Simulation summary

At the RPBE-D3//r2SCAN+rVV10 level, Hf(OMe)4 adsorbed on 4H-SiC(0001), with one OH on each top Si atom (adsorbed without dissociation, 1.02/nm²) (remark: not checked against measurements; an idealized termination; counts from the monomer, though the vapour can be largely dimers) shows an E_slab+ads − E_slab − E_ads,free of -1.30 eV.